Simulation summary

Crystal; System; Functional; Remark; Energy barrier for domain-wall motion by one step, per unit area [mJ/m²]
the 180° domain wall on (110) in tetragonal KNbO3; at -2% biaxial strain across the polar axis; LDA on r²SCAN+rVV10 geometries; "not checked against measurements; the path didn't fully converge; may not be converged with the cell's length"; 108.1
the 180° domain wall on (110) in tetragonal BaTiO3; at -2.5% biaxial strain across the polar axis; HSE06 on r²SCAN+rVV10 geometries; "not checked against measurements; may not be converged with the cell's length"; 110.2
the 180° domain wall on (100) in tetragonal PbTiO3; with a and b clamped to SrTiO3; HSE06 on r²SCAN+rVV10 geometries; "not checked against measurements; may not be converged with the cell's length"; 104.1
w-BN with a 180° domain wall on (213̄0); an IDB* with a kink every 2½ cells, whose step moves those kinks, at +4% biaxial strain across the polar axis; DFT-PBEsol; "not checked against measurements; the path didn't fully converge"; 578.1